Calculated properties

Compound	Symmetry	System	Functional	Remark	Average nearest-neighbor outward relaxation at the defect site [Å]	Largest atomic shift in the host crystal [Å]
Ti6CN2O3	#2	neutral nitrogen vacancy (VN), 36-atom host supercell	r2SCAN meta-GGA	-	-0.018	0.102
RbGaP	#12	neutral rubidium vacancy (VRb), 36-atom host supercell	r2SCAN meta-GGA	-	-0.076	0.529
Hg2Zn2S3Se	#6	neutral sulfur vacancy (VS) (site 2 of 3), 32-atom host supercell	r2SCAN meta-GGA	-	-0.046	1.932
ScAuIn	#189	neutral gold vacancy (VAu) (next to 6 In and 3 Sc), 27-atom host supercell	r2SCAN meta-GGA	-	-0.101	0.343
Ga8P5Sb3	#146	neutral gallium vacancy (VGa) (next to 4 P), 32-atom host supercell	r2SCAN meta-GGA	-	0.136	0.299
CaLaPTe	#160	neutral lanthanum vacancy (VLa), 28-atom host supercell	r2SCAN meta-GGA	-	0.068	0.150
ScMo3Fe8	#156	neutral molybdenum vacancy (VMo) (next to 12 Fe and 4 Mo), 36-atom host supercell	r2SCAN meta-GGA	doubtful	-0.021	0.078
Ba2LaRuO6	#2	neutral barium vacancy (VBa), 30-atom host supercell	r2SCAN meta-GGA	not the ground state	0.150	0.580